r2SCAN+rVV10 gives Zr3TaS8 (zirconium tantalum sulfide) (space group R-3m) a V/N of 22.2 Å^3/atom.
r2SCAN gives Sc2In (space group P63/mmc) a formation energy from the elements of -0.48 eV per atom.